Calculated properties

| Crystal | Symmetry | Case | Method | Remark | Result |
|---|---|---|---|---|---|
| wolframite-type nickel molybdate | P2/c | Re replacing Ni, substituted fraction x = 1/4 | DFT-r2SCAN | not the ground state | total spin moment per cell 7 Bohr magnetons |
| trigonal C2SiTi2W | P3m1 | neutral H at an interstitial site, 48-atom simulation cell, with respect to the elemental phases | DFT-HSE06 | doubtful: it includes the strain energy of another functional's geometry | ΔEf 0.61 eV |